Calculated properties

Calculations on an O atom (bonded to 2 In, 1 Ga and 1 Zn; 2.79 Å from the defect) at an O vacancy (charge 0; the missing O was bonded to 3 In and 1 Ga; nearest metals Ga at 1.5 Å, In at 1.8 Å, In at 2.3 Å, In at 2.8 Å and In at 3.8 Å) in amorphous In-Ga-Zn oxide (In:Ga:Zn = 4:1:1) with HSE06 on r²SCAN geometries (remark: such values missed their lab check; a learned potential made the glass; the sign means little, as η is near 1) yield a C_Q (e²qQ/h) of ¹⁷O of 2.44 MHz. With DD-PBE0 on HSE06 geometries, we obtain for Sn on In's site next to a vacancy of In in InGaZnO4 [P2/m] (Ga and Zn ordered in rows, charge -1, spin 1/2, on the In site with 6 O at a mean 2.19 Å and the In site with 6 O at a mean 2.19 Å, about C1 symmetry, nucleus: In with 6 O at 2.13 to 2.22 Å, 5.06 Å from the atom with the most spin) (remark: the isotropic part lacks core polarization) an A_iso(¹¹⁵In) of -5.91 MHz and an axial component of the ¹¹⁵In hyperfine tensor, (A∥ − a_iso)/2 of 0.26 MHz. Calculations on the HfF3(AsH3) + F⁺ + 2e⁻ channel in the electron ionization of gas-phase HfF4(AsH3) with B2GP-PLYP-D3(BJ)//ωB97X-D3(BJ) (remark: not checked against measurements) yield a thermochemical reaction threshold ΔE(0 K) of 24.37 eV. With HSE06, we obtain for a Hf_i center in CuAu-type InGaAs2 (ordered alloy, lowest-energy configuration along the migration path) (remark: a rival form or path lies close; not checked against measurements) a relaxation volume in charge state +2 with the Fermi level at the valence band maximum of 34.8 Å^3 and a relaxation volume in charge state +2 with the Fermi level at the conduction band minimum of 68.0 Å^3. Calculations on an M-phase (P21/c) HfO2 (001) film with 7 layers of metal ions and vacuum on both sides (before adsorption) with HSE06 on r²SCAN+rVV10 geometries (remark: this method missed its lab check; the k-mesh can miss a band edge) yield an IP (bulk VBM, average of both sides) of 8.48 eV. Calculations on the reaction Ru(EtCp)2 → C14H17Ru* + H* (by C-H scission; Ru(EtCp)2 = bis(ethylcyclopentadienyl)ruthenium) at a full inhibitor layer of CF3COOH (bound by CF3COOH → C2O2F3* + ½ H2; 6.1 per nm²), less one molecule per cell, on bare Cu(111) (1.48 nm² cell, gas at 10 Pa) with transition-state theory on r²SCAN+rVV10 (remark: not checked against measurements; assumes that the H is carried off; the adsorbed precursor is ionized, so this holds only at about one per cell; with estimated vibrations) yield a base-10 logarithm of the per-site net rate in s⁻¹ at 150 °C, assuming no competing reactions of -4.5, a base-10 logarithm of the per-site net rate in s⁻¹ at 250 °C, assuming no competing reactions of -3.8 and a base-10 logarithm of the per-site net rate in s⁻¹ at 350 °C, assuming no competing reactions of -3.2. With PBEsol on rescaled r²SCAN geometries, we obtain for a freestanding 0.64 nm (001) film of tetragonal titanium trialuminide [I4/mmm, tetragonal] (D022 structure, 3 atomic layers, both faces Al-terminated) (remark: not checked against measurements) a formation energy per atom relative to the bulk compound at 0 K (chemical potential of excess atoms taken from aluminum metal) of 0.414 eV atom⁻¹ and an excess energy per unit nominal surface area at 0 K with metallic aluminum as the reference for surplus atoms of 1.37 J/m2. With r²SCAN, we obtain for an O atom (bonded to 2 In and 1 Zn; 3.09 Å from the defect) at an O vacancy (charge 0; the missing O was bonded to 1 In and 3 Zn; nearest metals Zn at 1.5 Å, Zn at 1.6 Å, In at 2.0 Å, Zn at 3.1 Å and Ga at 3.6 Å) in a-InGaZnO (In:Ga:Zn = 2:1:2) (remark: such values missed their lab check; a learned potential made the glass) a C_Q (e²qQ/h) of ¹⁷O of 5.21 MHz and an electric-field-gradient (EFG) asymmetry η of 0.58. Calculations on ligand substitution in aqueous medium ([TaO(OH)3(H2O)2] + C6H6O2 ⇄ [Ta(C6H4O2)(OH)3(H2O)] + 2 H2O) (ligand, in any protonation state: catecholate) with DLPNO-CCSD(T)/CBS//B3LYP-D4 plus ωB97M-V/SMD solvation with no outer waters (remark: not checked against measurements, and ωB97M-V/SMD's mean absolute error on binding constants is 8.1 log units) yield a log10 equilibrium constant (25 °C) of 5.8. Calculations on Ir(211) with adsorbed cyclo-CCCH2CH2CCH(O)CH2CH2 with rev-vdW-DF2 (remark: this method missed its lab check) yield a ΔE_form with H2O, CH4 and H2 gases as the energy reference of 6.64 eV. With scalar-relativistic MP2, we obtain for a single gas-phase pair of neutral Y and Xe atoms (energies in the center-of-mass system, collision at zero impact parameter, lowest state found) (remark: not checked against measurements) a classical turning point at 3000 eV of 0.501 Å. With RPBE//rev-vdW-DF2, we obtain for beta-tantalum heminitride (remark: not checked against measurements) a Gibbs energy of formation, harmonic approximation, 200 °C, N2 pressure 1 bar, from solid Ta of -0.614 eV atom⁻¹, a Gibbs energy of formation, harmonic approximation, 300 °C, N2 pressure 1 bar, from solid Ta of -0.579 eV atom⁻¹ and a Gibbs energy of formation, harmonic approximation, 400 °C, N2 pressure 1 bar, from solid Ta of -0.544 eV atom⁻¹.